DFT results

HgN4P2 [Ama2] by HSE06 => theoretical bandgap 3.24 eV
NiNbTe2 [Pmna] by r2SCAN => mismatch between the occupied Ni d states and those of Cu 0.86 eV
BrCl2Te6 [Cm] by r2SCAN+rVV10 => magnetic moment per atom 0.00 Bohr magnetons per atom
Cl5F2InSc2 [C2/m] by a learned potential, which relaxed it where DFT didn't => volume from machine-learning force field relaxation without DFT refinement 23.49 Å^3/atom, formation energy after relaxation with a machine-learned potential only -2.616 eV/atom, energy above hull (E_hull) from relaxation with only a machine learning interatomic potential 29 meV/atom